Calculated properties

compound & symmetry & case & method & remark & result \\
\hline
Au at the Mo(110)/bcc Ta(110) coincidence interface & - & one solute atom per 0.63 nm², matched at 9:8 surface cells, rotated by 19.5°, Ta strained by 1.1% and 1.1% & r²SCAN & not checked against measurements; an idealized interface, with no sites tried inside the Ta; an atom of the conductor has entered the other material & surface segregation energy of the solute at the Ta fracture surface relative to a substitutional site in bulk Mo (negative = favorable) -3.47 eV \\
Al3Ir & P63/mmc & free-standing 1.07 nm thick (11-20) film, 5 atomic layers & RPBE on rescaled r2SCAN geometries & not checked against measurements & energy ΔE above the bulk crystalline phase (T = 0 K) 0.203 eV atom⁻¹; excess energy per unit nominal surface area at 0 K 1.11 J/m² \\
4H-carborundum & - & complex of a Ti-for-Si substitution and an interstitial N atom, 4H polytype, charge +2, spin 1/2, on the quasi-cubic site of Si, about Cs symmetry, nucleus: Ti with 5 C at 1.96 to 2.79 Å, 1 N at 2.15 Å and 2 Si at 2.64 Å, part of the defect, 2.15 Å from the atom with the most spin & HSE06 & transition-metal guests' couplings missed their lab check & smallest-magnitude principal value of the ⁴⁷Ti hyperfine tensor 1.01 MHz; principal titanium-47 hyperfine parameter of intermediate magnitude 1.14 MHz; ⁴⁷Ti hyperfine matrix eigenvalue with the largest absolute value 2.51 MHz; core-polarization contribution to the ⁴⁷Ti isotropic hyperfine coupling -0.17 MHz \\
fluorinated monoclinic HfO$_2$(-111) with a surface F density of 18.3 × 10¹⁴ cm⁻² & - & surface Hf atom (bonded to 3 O and 4 F, and to S of the adsorbate; 2.1 Å below the adsorbate-free surface's top heavy atom) beside intact adsorbed BuSH, coverage 0.76 per nm² & PBEsol ΔSCF on r2SCAN+rVV10 geometries & its lab check passed, but had no case like this; the surface is metastable, as it has a lower form; its calibration, in a metal, may not carry over; a bond of the surface opens; less sure, as electrons probably drifted into a level that the hole pulls down; less sure for a transition metal in a compound & Hf 4f7/2 BE (vs. E$_{vac}$ of the adsorbate-free surface, one-point calibration to experiment) 24.09 eV \\